Simulation summary

When the reaction Mo((CH3)3CN)2(N(CH3)2)2* → Mo((CH3)3CN)2(CH3NCH2)(N(CH3)2)* + H* on Mo(110) precovered with 9.1 O per nm² (A = 1.75 nm²) is calculated with harmonic transition-state theory on optB88-vdW//rev-vdW-DF2 (remark: the same calculation in rev-vdW-DF2 missed its lab check on clean surfaces' barriers; the barrier may be too high, as the path starts above the reactants' lowest state; the layer rearranges into a higher form than its reference, and a lower one may exist; may be too fast, as any rise to the separated fragments isn't counted), the log10 of the reactive sticking probability at 300 °C, assuming no blocking by the layer is 0.0.
We ran harmonic transition-state theory on RPBE//rev-vdW-DF2 on the reaction RuCp2* → Ru(Cp)* + (Cp)* on Ru(0001) precovered with 7.5 H per nm² (A = 1.59 nm²) (remark: DFT didn't follow the whole path; may be too fast, as any rise to the separated fragments isn't counted) and found that its log10 of the reactive sticking probability at 300 °C, assuming no blocking by the layer is -22.9.